DFT results

When an O vacancy in amorphous In-Sn-Zn oxide (In:Sn:Zn = 4:1:1) (mean over sites) is calculated with HSE06 + transition-state theory with r2SCAN prefactors (remark: a learned potential made the glass; not checked against measurements; leaves out hops that are too fast for the theory, which lowers the mean), the log10 of the vacancy hop rate (s⁻¹), lowest-barrier hop, charge state +2, 100 °C is 3.7, the log10 of the vacancy hop rate (s⁻¹), lowest-barrier hop, charge state +2, 250 °C is 6.4 and the log10 of the vacancy hop rate (s⁻¹), lowest-barrier hop, charge state +2, 400 °C is 7.9. When interstitial O in amorphous In-Ga-Zn-O with an In:Ga:Zn atomic ratio of 1:1:4 (mean over sites) is calculated with DD-PBE0 + transition-state theory with r2SCAN prefactors (remark: a learned potential made the glass; not checked against measurements; it may sooner change its charge at some sites; a lower hop is often missed), the log10 Γ for the lowest-barrier hop of the extra oxide ion, Γ in s⁻¹, q = -2, 100 °C is 3.1, the log10 Γ for the lowest-barrier hop of the extra oxide ion, Γ in s⁻¹, q = -2, 250 °C is 5.8 and the log10 Γ for the lowest-barrier hop of the extra oxide ion, Γ in s⁻¹, q = -2, 400 °C is 7.4. When an O vacancy holding one H in amorphous In-Ta oxide (In:Ta = 5:1) (mean over sites) is calculated with r2SCAN + transition-state theory (remark: a learned potential made the glass; not checked against measurements; in r2SCAN it would probably ionise first at some sites), the log10 of the rate in Hz at 100 °C for the lowest-barrier hop that takes H off a metal and into a hydroxyl, charge +1 is -2.2, the log10 of the rate in Hz at 250 °C for the lowest-barrier hop that takes H off a metal and into a hydroxyl, charge +1 is 2.2 and the log10 of the rate in Hz at 400 °C for the lowest-barrier hop that takes H off a metal and into a hydroxyl, charge +1 is 4.7. We ran HSE06 (relaxed in HSE06) + transition-state theory with r2SCAN prefactors on F interstitial in amorphous InGaZnO4 (mean over sites) (remark: a learned potential made the glass; not checked against measurements; a lower hop is often missed; one hop doesn't show how mobile it is) and found that its log₁₀(k/s⁻¹) for the lowest-barrier F hop to another site, q = -1, 100 °C is -1.8, its log₁₀(k/s⁻¹) for the lowest-barrier F hop to another site, q = -1, 250 °C is 2.3 and its log₁₀(k/s⁻¹) for the lowest-barrier F hop to another site, q = -1, 400 °C is 4.6. We ran HSE06 (relaxed in HSE06) + transition-state theory with r2SCAN prefactors on interstitial N2 in amorphous In-Zn-O (In:Zn = 1:5) (mean over sites beside voids) (remark: a learned potential made the glass; not checked against measurements; a lower hop is often missed; one hop doesn't show how mobile it is) and found that its decimal logarithm of the lowest-barrier N2 hopping rate per second at 100 °C, charge 0 is -7.8, its decimal logarithm of the lowest-barrier N2 hopping rate per second at 250 °C, charge 0 is -1.8 and its decimal logarithm of the lowest-barrier N2 hopping rate per second at 400 °C, charge 0 is 1.5. When oxygen vacancy in amorphous Ga–Sn–O (Ga:Sn = 1:1) (mean over sites) is calculated with HSE06 + transition-state theory with r2SCAN prefactors (remark: a learned potential made the glass; not checked against measurements), the log10 of the vacancy hop rate (s⁻¹), lowest-barrier hop, charge state +2, 100 °C is 2.9, the log10 of the vacancy hop rate (s⁻¹), lowest-barrier hop, charge state +2, 250 °C is 5.7 and the log10 of the vacancy hop rate (s⁻¹), lowest-barrier hop, charge state +2, 400 °C is 7.3. We ran HSE06 + transition-state theory with r2SCAN prefactors on Cl interstitial in an amorphous In-Zn mixed oxide (In:Zn = 5:1 by moles of metal) (mean over sites) (remark: a learned potential made the glass; not checked against measurements; a lower hop is often missed; one hop doesn't show how mobile it is) and found that its log₁₀(k/s⁻¹) for the lowest-barrier Cl hop to another site, q = -1, 100 °C is -4.5, its log₁₀(k/s⁻¹) for the lowest-barrier Cl hop to another site, q = -1, 250 °C is 0.5 and its log₁₀(k/s⁻¹) for the lowest-barrier Cl hop to another site, q = -1, 400 °C is 3.2. When H interstitial in an amorphous In-Sc mixed oxide (In:Sc = 5:1 by moles of metal) (mean over sites) is calculated with r2SCAN + transition-state theory (remark: a learned potential made the glass; not checked against measurements), the log10(k/s⁻¹) for the lowest-barrier proton transfer between O atoms at 100 °C, q = +1 is 6.0, the log10(k/s⁻¹) for the lowest-barrier proton transfer between O atoms at 250 °C, q = +1 is 8.0 and the log10(k/s⁻¹) for the lowest-barrier proton transfer between O atoms at 400 °C, q = +1 is 9.1. We ran r2SCAN + transition-state theory on H interstitial in an amorphous In-Ge mixed oxide (In:Ge = 5:1 by moles of metal) (mean over sites) (remark: a learned potential made the glass; not checked against measurements; in r2SCAN it would probably ionise first at some sites) and found that its order of magnitude (log10) of the per-second rate of the lowest-barrier H hop among the metals at 100 °C, charge state -1 is 3.3, its order of magnitude (log10) of the per-second rate of the lowest-barrier H hop among the metals at 250 °C, charge state -1 is 6.1 and its order of magnitude (log10) of the per-second rate of the lowest-barrier H hop among the metals at 400 °C, charge state -1 is 7.7. We ran DD-PBE0 + transition-state theory with r2SCAN prefactors on the chlorine-on-oxygen substitutional defect in amorphous indium-gallium-zinc oxide (In:Ga:Zn molar ratio of 2:2:1) (mean over sites) (remark: a learned potential made the glass; not checked against measurements; a lower hop is often missed; one hop doesn't show how mobile it is) and found that its log₁₀(k/s⁻¹) for the lowest-barrier Cl hop to another site, q = +1, 100 °C is -2.7, its log₁₀(k/s⁻¹) for the lowest-barrier Cl hop to another site, q = +1, 250 °C is 2.0 and its log₁₀(k/s⁻¹) for the lowest-barrier Cl hop to another site, q = +1, 400 °C is 4.5. When F on O's site in amorphous In-Ga-Zn oxide (In:Ga:Zn = 10:1:1) (mean over sites) is calculated with HISS + transition-state theory with r2SCAN prefactors (remark: a learned potential made the glass; not checked against measurements; a lower hop is often missed; one hop doesn't show how mobile it is), the log₁₀(k/s⁻¹) for the lowest-barrier F hop to another site, q = +1, 100 °C is -11.9, the log₁₀(k/s⁻¹) for the lowest-barrier F hop to another site, q = +1, 250 °C is -4.7 and the log₁₀(k/s⁻¹) for the lowest-barrier F hop to another site, q = +1, 400 °C is -0.7. We ran DD-PBE0 + transition-state theory with r2SCAN prefactors on chlorine substituting for oxygen in amorphous indium gallium oxide with In:Ga = 1:2 (mean over sites) (remark: a learned potential made the glass; not checked against measurements; a lower hop is often missed; one hop doesn't show how mobile it is) and found that its log₁₀(k/s⁻¹) for the lowest-barrier Cl hop to another site, q = +1, 100 °C is -13.3, its log₁₀(k/s⁻¹) for the lowest-barrier Cl hop to another site, q = +1, 250 °C is -5.6 and its log₁₀(k/s⁻¹) for the lowest-barrier Cl hop to another site, q = +1, 400 °C is -1.3. When interstitial O in amorphous In-Ga-Zn-O with an In:Ga:Zn atomic ratio of 4:1:1 (mean over sites) is calculated with DD-PBE0 + transition-state theory with r2SCAN prefactors (remark: a learned potential made the glass; not checked against measurements; it may sooner change its charge at most sites; a lower hop is often missed), the log10 Γ for the lowest-barrier hop of the extra oxide ion, Γ in s⁻¹, q = -2, 100 °C is 0.3, the log10 Γ for the lowest-barrier hop of the extra oxide ion, Γ in s⁻¹, q = -2, 250 °C is 4.0 and the log10 Γ for the lowest-barrier hop of the extra oxide ion, Γ in s⁻¹, q = -2, 400 °C is 6.1. When an O vacancy holding one H in amorphous Sn-Zn oxide (Sn:Zn = 1:1) (mean over sites) is calculated with HISS + transition-state theory with r2SCAN prefactors (remark: a learned potential made the glass; not checked against measurements; in r2SCAN it would probably ionise first at some sites), the log10 of the rate in Hz at 100 °C for the lowest-barrier hop that takes H off a metal and into a hydroxyl, charge +1 is -1.0, the log10 of the rate in Hz at 250 °C for the lowest-barrier hop that takes H off a metal and into a hydroxyl, charge +1 is 3.0 and the log10 of the rate in Hz at 400 °C for the lowest-barrier hop that takes H off a metal and into a hydroxyl, charge +1 is 5.3. When interstitial H in amorphous In-Ga-Sn-O with an In:Ga:Sn atomic ratio of 1:1:1 (mean over sites) is calculated with HISS + transition-state theory with r2SCAN prefactors (remark: a learned potential made the glass; not checked against measurements; in r2SCAN it would probably ionise first at some sites), the order of magnitude (log10) of the per-second rate of the lowest-barrier H hop among the metals at 100 °C, charge state -1 is 2.9, the order of magnitude (log10) of the per-second rate of the lowest-barrier H hop among the metals at 250 °C, charge state -1 is 5.9 and the order of magnitude (log10) of the per-second rate of the lowest-barrier H hop among the metals at 400 °C, charge state -1 is 7.6. We ran HISS + transition-state theory with r2SCAN prefactors on interstitial O in amorphous In-Ga-Zn oxide (In:Ga:Zn = 1:3:6) (mean over sites) (remark: a learned potential made the glass; not checked against measurements; it may sooner change its charge at some sites; a lower hop is often missed) and found that its log10 Γ for the lowest-barrier hop of the extra oxide ion, Γ in s⁻¹, q = -2, 100 °C is 1.4, its log10 Γ for the lowest-barrier hop of the extra oxide ion, Γ in s⁻¹, q = -2, 250 °C is 4.7 and its log10 Γ for the lowest-barrier hop of the extra oxide ion, Γ in s⁻¹, q = -2, 400 °C is 6.5. We ran r2SCAN + transition-state theory on an O vacancy in amorphous In-Sn oxide (In:Sn = 1:1) (mean over sites) (remark: a learned potential made the glass; not checked against measurements) and found that its log10 of the vacancy hop rate (s⁻¹), lowest-barrier hop, charge state +2, 100 °C is 5.0, its log10 of the vacancy hop rate (s⁻¹), lowest-barrier hop, charge state +2, 250 °C is 7.3 and its log10 of the vacancy hop rate (s⁻¹), lowest-barrier hop, charge state +2, 400 °C is 8.6. We ran DD-PBE0 + transition-state theory with r2SCAN prefactors on interstitial F in amorphous In-Ga-Zn-O with an In:Ga:Zn atomic ratio of 2:3:1 (mean over sites) (remark: a learned potential made the glass; not checked against measurements; a lower hop is often missed; one hop doesn't show how mobile it is) and found that its log₁₀(k/s⁻¹) for the lowest-barrier F hop to another site, q = -1, 100 °C is -2.0, its log₁₀(k/s⁻¹) for the lowest-barrier F hop to another site, q = -1, 250 °C is 2.2 and its log₁₀(k/s⁻¹) for the lowest-barrier F hop to another site, q = -1, 400 °C is 4.6. When interstitial H in amorphous In-Si-Zn-O with an In:Si:Zn atomic ratio of 3:1:2 (mean over sites) is calculated with r2SCAN + transition-state theory (remark: a learned potential made the glass; not checked against measurements), the log10(k/s⁻¹) for the lowest-barrier proton transfer between O atoms at 100 °C, q = +1 is 5.2, the log10(k/s⁻¹) for the lowest-barrier proton transfer between O atoms at 250 °C, q = +1 is 7.5 and the log10(k/s⁻¹) for the lowest-barrier proton transfer between O atoms at 400 °C, q = +1 is 8.8. When F interstitial in an amorphous In-Ga mixed oxide (In:Ga = 2:1 by moles of metal) (mean over sites) is calculated with HSE06 (relaxed in HSE06) + transition-state theory with r2SCAN prefactors (remark: a learned potential made the glass; not checked against measurements; a lower hop is often missed; one hop doesn't show how mobile it is; leaves out hops that are too fast for the theory, which lowers the mean), the log₁₀(k/s⁻¹) for the lowest-barrier F hop to another site, q = -1, 100 °C is -1.1, the log₁₀(k/s⁻¹) for the lowest-barrier F hop to another site, q = -1, 250 °C is 2.9 and the log₁₀(k/s⁻¹) for the lowest-barrier F hop to another site, q = -1, 400 °C is 5.1. We ran HSE06 + transition-state theory with r2SCAN prefactors on interstitial H in amorphous In-Zn oxide (In:Zn = 1:1) (mean over sites) (remark: a learned potential made the glass; not checked against measurements; leaves out hops that are too fast for the theory, which lowers the mean) and found that its log10(k/s⁻¹) for the lowest-barrier proton transfer between O atoms at 400 °C, q = +1 is 8.1. When H interstitial in an amorphous In-Sn mixed oxide (In:Sn = 5:1 by moles of metal) (mean over sites) is calculated with r2SCAN + transition-state theory (remark: a learned potential made the glass; not checked against measurements), the log10(k/s⁻¹) for the lowest-barrier proton transfer between O atoms at 100 °C, q = +1 is 5.8, the log10(k/s⁻¹) for the lowest-barrier proton transfer between O atoms at 250 °C, q = +1 is 7.8 and the log10(k/s⁻¹) for the lowest-barrier proton transfer between O atoms at 400 °C, q = +1 is 8.9.